| Crystal | Space group | System | Theory | Remark | Result |
|---|---|---|---|---|---|
| CoC4N2H4Cl2 | - | neutral C-on-Cl antisite (C_Cl) in a sheet, supercell of 26 atoms | r²SCAN | - | out-of-plane distance between the outermost atoms 4.120 Å; mean outward relaxation of the nearest neighbours around the defect -0.148 Å; max. displacement of host atoms 0.261 Å |
| orthorhombic SrPtAuAl5 | Imm2, no. 44 | - | r²SCAN | - | near-Fermi-level density of states (DOS, window half-width ≈ 0.2 eV) 0.241 states/eV per atom |
| tetragonal CsO4Br | I4_1/amd, no. 141 | (001) facet, 18.5 Å slab | MGGAC | - | ionisation energy 7.9 eV |
| tetragonal Ag4Zn5 | I4/mmm, no. 139 | Au-for-Zn substitution (Au_Zn) (next to 4 Ag and 8 Zn), site fraction 1/15 | r2SCAN+rVV10 | - | substitutional energy -0.2 eV |
| YZr5In6 | Immm | (001) surface, 13.4 Å film | HSE06 | doubtful: it includes the strain energy of another functional's geometry | surface energy γ 1.4 J m-2 |
| orthorhombic Zr5TiZn6 | Cmmm, no. 65 | (010) facet, 13.8 Å slab | r²SCAN | - | work function Φ 3.9 eV |
| rhombohedral Sc5Hf3N8 | R-3m, no. 166 | O-for-N substitution (O_N) (next to 3 Hf and 3 Sc), site fraction 1/16 | MACE-MPA-0 (machine-learned potential) | - | substitutional energy -1.7 eV |
| monoclinic HfTi2TaS2Te5Se | Pm, no. 6 | - | LDA | - | near-Fermi-level density of states (DOS, window half-width ≈ 0.4 eV) 0.494 states/eV per atom |
| monoclinic LaSeO3F | P2_1/m, no. 11 | (010) facet, 7.4 Å slab | HSE06 | doubtful: the cells may differ in a second way, such as a distortion that only some of them made, so their differences needn't come from the stated change | electron affinity (EA) 1.5 eV |
| half-Heusler TiNiSb | - | Pt-for-Ni substitution (Pt_Ni), site fraction 1/8 | r²SCAN | - | cell parameter a 5.952 Å; mean dopant-site bond length (CN = 8) 2.672 Å; volume change per atom 2.105 % |
| BaSrPtGe | R3m | (11-20) surface, 8.8 Å film | r²SCAN | - | average distance from each atom to its closest neighbor 2.800 Å; film thickness measured between the outermost atomic centers 7.012 Å; shortest interatomic distance 2.476 Å |
| IrNiCuAg4 | Cm | - | r2SCAN+rVV10 | - | near-Fermi-level density of states (DOS, window half-width ≈ 0.4 eV) 0.728 states/eV per atom |